Simulation summary

Ta2PdS6 (space group C2/m), V substituting for Ta, 25% V
functional: vdW-DF3-opt1
electronic DOS in a window of about ±0.4 eV centered on the Fermi energy: 0.181 states/eV per atom